Calculated properties

Ta₄Ir₅Sb₅ in No. 82
functional: r²SCAN
elastic constant (C16): -10.8 GPa

Cd₂Sn₂SbAs₃ in No. 5
functional: r2SCAN with spin–orbit coupling
remark: The undoped crystal's own electrons and holes change the coefficient by 10 μV/K or more up to 10¹⁹ per cm³ at 300 K, up to 10¹⁹ at 600 K and up to 10²⁰ at 900 K, and the second set's often at heavier doping and lower temperature too. Those values, of which some even have their sign reversed, hang on the gap, and on giving electrons and holes the same relaxation time. r2SCAN usually makes a gap too narrow. HSE06 gives these bands a gap of 0.11 eV
undoped conductivity over relaxation time (third, 300 K): 0.32 ×10¹⁸ per Ω m s
undoped conductivity over relaxation time (third, 600 K): 1.0 ×10¹⁸ per Ω m s
undoped conductivity over relaxation time (third, 900 K): 1.9 ×10¹⁸ per Ω m s

MgCdTe₂ in No. 156
functional: r2SCAN and r2SCAN+rVV10
electronic permittivity: 7.72
refractive index: 2.78
birefringence: 0.147
reflectance below the gap: 0.222
electronic polarisability: 20.4 Å³ per formula unit
highest polar longitudinal frequency: 260 cm-1

WMoSeS₃ in No. 156, hole-type charge carriers
functional: r2SCAN with spin–orbit coupling
remark: The undoped crystal's own electrons and holes change the coefficient by 10 μV/K or more up to 10¹⁹ per cm³ at 900 K, and the second set's often at heavier doping and lower temperature too. Those values hang on the gap, and on giving electrons and holes the same relaxation time. r2SCAN usually makes a gap too narrow. HSE06 gives these bands a gap of 1.08 eV
highest power factor over relaxation time (with a coefficient of at least 100 microvolt per K, 300 K): 3.1 ×10¹⁰ W/(m K² s)